Compound; System; Functional; Remark; Thermodynamic charge-state transition energy (+3/+2) measured from the valence band top of amorphous In2O3 [eV]; Thermodynamic charge-state transition energy (+2/+1) measured from the valence band top of amorphous In2O3 [eV]
near-interface Ti_In in an a-HfO2/a-In2O3 stack; 3.0 Å into the amorphous In2O3 from interface 1; r²SCAN; "one site in one model; a metastable level in HSE06; the glass itself may hold the carrier; the same calculation in HSE06 missed its lab check"; 0.88; 0.23